Simulation summary

| Compound | Symmetry | System | Functional | Volume per atom [Å³ per atom] |
|---|---|---|---|---|
| Zr5In3 | Cmmm | - | PET-OMAD-S (machine-learned potential) | 21.4 |
| Nb5Ag3 | Cmm2 | - | DFT-HSE06 | 17.6 |
| Y5LiIn4 | P4/mmm | at a pressure of 4 GPa | DFT-PBEsol | 23.7 |
| Nb7C2N5 | Immm | under biaxial strain of -1% in the (010) plane | PET-OMAD-S (machine-learned potential) | 10.5 |